Simulation summary

## amorphous SiO2 with 4.1 OH per nm², reaction O-H* + HfCp(NMe2)3 → O-Hf(C5H5)(NMe2)2* + HNMe2 (HfCp(NMe2)3 = (cyclopentadienyl)tris(dimethylamido)hafnium) at a full inhibitor layer of (dimethylamino)trimethylsilane (bound by SiMe3(NMe2) + H* → SiC3H9* + C2H7N; 2.8 per nm²), less one molecule per cell,, 1.45 nm² cell
r²SCAN+rVV10 results
remark: not checked against measurements; one patch of a glass that a learned potential made; the slab has a lower form
TS energy relative to separated reactants: -0.58 eV
energy barrier with respect to the adsorbed state: 0.19 eV
ΔE‡ shift of the TS level by the inhibitor (inhibited − uninhibited, best site on each): 1.01 eV
reaction energy from the separated reactants to the adsorbed products: -1.06 eV
reaction energy from the separated reactants to the separated products: -1.02 eV

## IGZO (space group P2/m), N interstitial (Nᵢ), Ga and Zn ordered in rows, charge +1, spin 1, about Cs symmetry, nucleus: O with 1 N at 1.24 Å, 1 Ga at 2.11 Å and 1 In at 2.31 Å, 1.24 Å from the atom with the most spin
PBEsol on HSE06 geometries results
remark: this charge is never the stable one
¹⁷O isotropic hyperfine coupling constant: -8.73 MHz
¹⁷O axial hyperfine parameter b with A∥ = a + 2b: 23.6 MHz
CQ(¹⁷O): -6.32 MHz
site spin magnetisation (Voronoi-cell integration): 0.533 electrons

## Si(100)-(2×1), with one F on each dimer atom, etch step (*Si)CF3 + HF(g) → *SiF + CHF3(g) (HF breaking the last C-Si back bond; once the site has reacted with 2 F2; C in place of the reacting Si atom), 1.18 nm² cell
RPBE//r²SCAN+rVV10 results
remark: r2SCAN+rVV10 missed its lab check on barriers; may include the relief of strain in an etched pit
energy barrier for the back reaction from the adsorbed product complex: 3.69 eV

## cyclo[C(CH₂CH₃)CH₂CH₂CH₂CHCH]* → cyclo[C(CH₂CH₃)CH₂CH₂CHCHCH]* + H* on Ru(10-11)
harmonic transition-state theory on rev-vdW-DF2 results
remark: this method missed its lab check on barriers
log10 of the rate constant of the forward reaction in s⁻¹ at 200 °C: 13.0
log10 of the rate constant of the forward reaction in s⁻¹ at 300 °C: 13.0
log10 of the rate constant of the forward reaction in s⁻¹ at 400 °C: 13.0
log10 of the reverse rate coefficient in s⁻¹ per surface site at 300 °C, for unit coverages of the reacting species: 6.8

## a-HfO₂ (6.7 OH/nm²), C atom (bonded to 2 H, N and C; one of 2 alike) of intact adsorbed trimethyl(pyrrolidino)silane, coverage 0.84 per nm²
r²SCAN ΔSCF on r²SCAN+rVV10 geometries results
remark: its lab check passed, but had no case like this; one small patch, and a learned potential made the glass
binding energy Eb of the carbon 1s level with respect to the vacuum level of the surface without adsorbates (calibrated to one measured line): 289.91 eV

## CH₃(ads) → CH₂(ads) + H(ads) on Mo(110) (CH₃ precoverage 5.3 nm⁻²), 1.12 nm² cell
rev-vdW-DF2 results
remark: not checked against measurements; the layer rearranges into a higher form than its reference, and a lower one may exist
reaction energy for separately adsorbed reactants and products: -0.53 eV

## gas-phase reaction TiCl3(hfac) → TiCl3 + hfac, hfac: hexafluoroacetylacetonato
ωB97M(2)//PBE0-D3(BJ) results
remark: not checked against measurements
bond-breaking enthalpy at 298 K: 371.3 kJ/mol

## β-Si3N4(0001) with 6.0 Si-H and 6.0 NH per nm², reaction N-H* + RuO4 → N-RuO3(OH)*, 1.50 nm² cell
r²SCAN+rVV10 results
dTS(H–O) of the bond formed in the reaction: 0.98 Å
dTS(Ru–N) of the bond formed in the reaction: 2.73 Å
dTS(N–H) of the bond cleaved in the reaction: 2.03 Å
lower bound on the imaginary frequency of the transition state: 30 1/cm

## Mo native oxide, modeled as a-MoO₃ with 4.1 OH/nm², reaction Si(nPr)(OMe)3 → Si(nPr)(OMe)2* + OMe* (Si(nPr)(OMe)3 = trimethoxy(propyl)silane), 1.46 nm² cell
r²SCAN+rVV10 results
remark: not checked against measurements; one patch of a glass that a learned potential made
reaction energy from the separated reactants to the adsorbed products: -1.40 eV

## aqueous complex formation ([Cd(H₂O)₇]^2+ + HPO₄^2- = [Cd(HPO₄)(H₂O)₅] + 2 H₂O), ligand, in any protonation state: phosphate
DLPNO-CCSD(T)/CBS//B3LYP-D4 plus ωB97M-V/SMD solvation with no outer waters results
remark: the same calculation in ωB97M-V/SMD missed its lab check; the method's mean absolute error on like measurements is 9.5 log units
log10 of the stability constant at 25 °C: 11.7

## CoCp(CO)2 adsorbed on TiN(111), with a full layer of O in the places of the next N, and H on one O in three, coverage 1.08 per nm², intact
r²SCAN+rVV10 results
remark: not checked against measurements; an idealized termination
adsorption energy E_ads (negative = exothermic): -0.98 eV

## the gas-phase dissociation C6H5Cl → Ph + Cl, parent molecule: chlorobenzene
ωB97M-V//ωB97X-D3(BJ) results
remark: not checked against measurements
bond cleavage energy at 0 K: 4.21 eV

## Si₄₀C₄₄H₆₀ model of a-SiC:H at 42 at% H, one Ne atom, at one cell's lowest site, centred 2.13 Å from the nearest atom of the undisturbed glass, closest contact Ne to H 2.15 Å
PBE0-D3(BJ) on r²SCAN+rVV10 geometries results
remark: not checked against measurements; the glass is a bond-switching model
solution energy E_sol (gas-phase reference, negative = bound): 0.07 eV

## the reaction CC(O)CHCO* → OCCHCO* + C* on Co(0001)
RPBE//rev-vdW-DF2 results
remark: not checked against measurements
reaction energy for separately adsorbed reactants and products: 0.04 eV

## CHCC adsorbed on Co/Si-terminated CoSi(100)
rev-vdW-DF2 results
sum of net atomic Bader charges over the adsorbate: -2.22 e
work-function difference between the surface with and without the adsorbate, one adsorbate per 1.17 nm²: -0.14 eV
highest-frequency harmonic mode of the adsorbate: 3038 1/cm

## anatase titanium dioxide, vacancy on the Ti sublattice (VTi), charge -4
r2SCAN meta-GGA results
average Bader charge of 4 O atoms 2.0 Å from the defect center: -1.01 e
average Bader charge of 2 O atoms 2.3 Å from the defect center: -1.05 e
average Bader charge of 4 Ti atoms 2.9 Å from the defect center: 2.29 e
average Bader charge of 4 Ti atoms 3.7 Å from the defect center: 2.28 e
average Bader charge of 2 O atoms 3.9 Å from the defect center: -1.18 e

## amorphous In-Ga-Zn oxide (In:Ga:Zn = 3:1:1), O atom (neighbours Ga at 1.84 Å (which has 3 O), In at 2.13 Å (5 O), In at 2.41 Å (6 O); 3.22 Å from the defect) at an O vacancy (charge +1; the missing O was bonded to 2 In, 1 Ga and 1 Zn; nearest metals Ga at 1.9 Å, In at 2.4 Å, In at 2.5 Å, Zn at 2.5 Å and In at 3.6 Å)
LAK on r²SCAN geometries results
remark: not checked against measurements; a learned potential made the glass; it may ionize in a larger cell; this form is never the stable one in HSE06
¹⁷O isotropic hfcc: -61.7 MHz
oxygen-17 principal hyperfine parameter A of smallest magnitude: -56.3 MHz
¹⁷O hyperfine tensor eigenvalue of second-largest magnitude: -56.5 MHz
largest-magnitude principal value of the ¹⁷O hyperfine tensor: -72.3 MHz

## amorphous In-Ga-Zn-O (In:Ga:Zn = 1:2:1), O atom (neighbours Ga at 1.85 Å (which has 3 O), In at 2.16 Å (4 O), In at 2.22 Å (5 O); 3.43 Å from the defect) at an O vacancy (charge +1; the missing O was bonded to 2 Ga and 1 Zn; nearest metals Zn at 1.8 Å, Ga at 1.8 Å, Ga at 2.9 Å, Ga at 3.2 Å and Ga at 3.2 Å)
HSE06 on r²SCAN geometries results
remark: not checked against measurements; a learned potential made the glass; this form is never the stable one in HSE06
¹⁷O isotropic hfcc: -32.6 MHz
oxygen-17 principal hyperfine parameter A of smallest magnitude: -21.3 MHz
¹⁷O hyperfine tensor eigenvalue of second-largest magnitude: -21.7 MHz
largest-magnitude principal value of the ¹⁷O hyperfine tensor: -54.9 MHz

## amorphous In-Ga mixed oxide with a molar In-to-Ga ratio of 3:1, In atom (bonded to 4 O; 3.94 Å from the defect) at interstitial H (charge +1; as a hydroxyl; nearest metals In at 2.5 Å, In at 2.7 Å, In at 2.7 Å, In at 2.9 Å and In at 3.2 Å)
r2SCAN meta-GGA results
remark: such values missed their lab check, which had only other elements; a learned potential made the glass
¹¹⁵In NMR quadrupolar coupling parameter C_Q: -325 MHz
EFG asymmetry parameter η: 0.35

## acac* + H₂O* → Hacac* + OH* on Rh(111), Hacac: acetylacetone (enol), acac: acetylacetonate
harmonic transition-state theory on r²SCAN+rVV10//rev-vdW-DF2 results
remark: the same calculation in rev-vdW-DF2 missed its lab check on barriers; the saddle is mainly another motion than the bond's breaking; the slab's lower magnetic state isn't used
log10 of the forward reaction rate per site in s⁻¹ at unit coverages and 200 °C: 8.5
log10 of the forward reaction rate per site in s⁻¹ at unit coverages and 300 °C: 8.9
log10 of the forward reaction rate per site in s⁻¹ at unit coverages and 400 °C: 9.1
log10 of the reverse rate coefficient in s⁻¹ per surface site at 300 °C, for unit coverages of the reacting species: 10.6

## P at the coincidence-site-lattice interface Ru(0001)/β-Si₃N₄(0001), substituting for Ru 0.9 Å from the interface plane, one solute atom per 1.58 nm², matched at 25:3 surface cells, rotated by 30°, Si3N4 strained by 2.6% and 2.6%
r2SCAN meta-GGA results
remark: not checked against measurements; an idealized interface, with no sites tried inside the Si3N4
segregation energy relative to a substitutional site in bulk Ru (negative = favorable segregation): -0.74 eV

## the aqueous cleavage of the Zn-O bond of Zn(OH)(H2O)2-OZn(OH)(H2O)2 (a cluster model of an oxide of In, Ga, Zn or Sn, such as IGZO or ITO) by water, 3 further explicit waters, in pure water, hydrolysis
ωB97M-V/C-PCM//B3LYP-D4 results
remark: this method missed its lab check; the metal has fewer neighbors than in many solids, so may react far more easily than its film; the metal may hold too few waters; ωB97M-V's barriers on metals are below measured ones; forms with a further bridge, which can be much lower, were left out
largest free energy barrier at 25 °C measured from the reactants or any preceding minimum: 35.2 kJ/mol
log10 of the Eyring rate constant per bond (s⁻¹) in pure water at 25 °C: 6.6

## splitting of surface-bound C₂H₄ into 2 surface-bound CH₂ fragments on silicon-terminated CoSi₂(111)
RPBE//rev-vdW-DF2 results
remark: not checked against measurements
reaction energy for separately adsorbed reactants and products: 0.03 eV

## 4H-silicon carbide, Sb atom occupying a Si lattice site (SbSi), 4H polytype, hexagonal (h) Si site, charge +1, no free-carrier scattering, 1e20 defects/cm³
r²SCAN + T-matrix and Boltzmann transport results
remark: this method missed its lab check on dopants that give free carriers
average phonon-defect scattering rate at 2 THz due to the mass difference only: 1.0 ns⁻¹
average phonon-defect scattering rate at 3 THz due to the mass difference only: 8.2 ns⁻¹
average phonon-defect scattering rate at 4 THz due to the mass difference only: 60 ns⁻¹
average phonon-defect scattering rate at 6 THz due to the mass difference only: 320 ns⁻¹
average phonon-defect scattering rate at 8 THz due to the mass difference only: 78 ns⁻¹
average phonon-defect scattering rate at 12 THz due to the mass difference only: 65 ns⁻¹